crystal	system	theory	remark	initial-state effect on the Hf 4f7/2 BE shift, referenced to Hf with 4 N neighbours in gas-phase tetrakis(dimethylamido)hafnium [eV]
bare β-Si3N4(10-10)	Hf atom (bonded to 4 N, and to N of the surface) of intact adsorbed Hf(NMe2)4, coverage 0.76 per nm²	r2SCAN ΔSCF on r2SCAN+rVV10 geometries	not checked against measurements; at best metastable, as a reacted form is lower; a bond of the surface opens; less sure for a transition metal in a compound	3.50